Computed values

* GaSe (gallium monoselenide), sheet, bilayer, 180° twist, Se above a hollow site: PET-MAD-S 1.6+D3(BJ) (machine-learned potential) binding energy per unit area between the two layers 0.292 J/m²
* ZrS2 (zirconium disulphide), sheet, bilayer, parallel stacking, S above subsurface S: SevenNet-0+D3(BJ) (machine-learned potential) binding energy per unit area between the two layers 0.397 J/m²
* Tl2O (dithallium oxide), sheet, bilayer, parallel stacking, Tl over O: PBE+D3(BJ) binding energy per unit area between the two layers 0.378 J/m²
* Sb2SnTe4, sheet, 2L, parallel orientation, Te eclipsing Te: rVV10 binding energy per unit area between the two layers 0.249 J/m²
* InSe, sheet, two layers, turned 180°, Se over In: PBE+D3(BJ) binding energy per unit area between the two layers 0.288 J/m²
* SnS2 (stannic sulfide), sheet, bilayer, 180° twist, S above subsurface S: PET-OMAD-S+D3(BJ) (machine-learned potential) binding energy per unit area between the two layers 0.465 J/m²
* C (carbon), sheet, 2L, parallel orientation, C eclipsing C: DFT-LDA binding energy per unit area between the two layers 0.088 J/m²
* InS (indium(II) sulfide), sheet, 2L, parallel orientation, S eclipsing S: PBE+D3(BJ) binding energy per unit area between the two layers 0.178 J/m²